DFT results

Q: What does r2SCAN+rVV10 with HSE06 band edges give for Im-3m Na(111) on Pbcm CaNb2O4(010) (remark: this method failed a lab check: a barrier's change between two metals on one substrate)?
A: The n-type Schottky barrier is 1.96 eV and the p-type Schottky barrier is 0.134 eV.

Q: What does r2SCAN+rVV10 give for R-3m NaRhO2(0001) on P-3m1 SnS2(0001)?
A: The ideal work of separation (W_sep) is 0.856 J m⁻², the smallest cross-interface atomic separation is 2.85 angstrom and the potential step due to the interface dipole is -3.59 eV.

Q: What does r2SCAN+rVV10 give for hexagonal technetium (0001) on top of body-centered tetragonal indium (110)?
A: The ideal work of separation (W_sep) is 2.70 J m⁻², the smallest cross-interface atomic separation is 2.78 angstrom and the contact potential difference (CPD) is 0.567 eV.

Q: What does r2SCAN meta-GGA give for hexagonal Fe₆ZrGe₆ [#191]?
A: The rigidity modulus is 89 GPa and the elastic modulus is 222 GPa.

Task: estimate the r2SCAN+rVV10 with HSE06 band edges result for hexagonal Ta₂GaC (0001)/rhombohedral calcium cyanamide (011̄2) (remark: this method failed a lab check: a barrier's change between two metals on one substrate).
Answer: n-type Schottky barrier 1.88 eV and p-type Schottky barrier 2.97 eV

Task: estimate the r2SCAN+rVV10 result for Cmcm SrSn(111) on Fm-3m TiN(100), fit 2.
Answer: ideal work of separation (W_sep) 0.836 J m⁻², smallest cross-interface atomic separation 2.76 angstrom and contact potential difference (CPD) 0.632 eV

Q: What does r2SCAN+rVV10 give for I4/mmm ZrAl3(001) on F-43m ZnS(110)?
A: The smallest cross-interface atomic separation is 2.53 angstrom and the potential step due to the interface dipole is -0.344 eV.

Q: What does r2SCAN+rVV10 give for fcc platinum (100) on top of L10 platinum manganese (001), lattice match 2?
A: The ideal work of separation (W_sep) is 6.03 J m⁻², the smallest cross-interface atomic separation is 2.66 angstrom and the contact potential difference (CPD) is 1.29 eV.

Q: What does r2SCAN+rVV10 give for trigonal praseodymium oxyselenide (0001) on top of cubic germanium (111)?
A: The ideal work of separation (W_sep) is 0.675 J m⁻², the smallest cross-interface atomic separation is 3.29 angstrom and the potential step due to the interface dipole is -0.229 eV.

Q: What does r2SCAN+rVV10 give for P42/mnm IrO2(100) on P42/nmc ZrO2(100) (remark: this method failed a lab check: work of separation)?
A: The ideal work of separation (W_sep) is 2.16 J m⁻².

Q: What does r2SCAN+rVV10 give for the tungsten (110)–magnesium oxide (001) interface (remark: this method failed a lab check: a work of adhesion's change between two substrates)?
A: The separation work is 0.890 J m⁻², the adhesion energy Wad (capped at twice the metal's surface energy) is 0.893 J m⁻² and the contact angle (CA) is 140 degrees.

Q: What does r2SCAN+rVV10 give for the (213̄0) surface of hexagonal Bi₃CuTi₂Zr₃ [#193]?
A: The work function Φ is 4.06 eV.